DFT results

We ran PBEsol on HSE06 geometries on the N_i–As_Si complex in 4H-SiC (4H polytype, charge +1, spin 1/2, on the quasi-cubic site of Si, about C1 symmetry, nucleus: Si with 1 N at 1.72 Å and 3 C at 1.84 to 1.91 Å, 2.52 Å from the atom with the most spin, mean of 2 alike) and found that its Voronoi atomic spin population ρ is 0.027 electrons.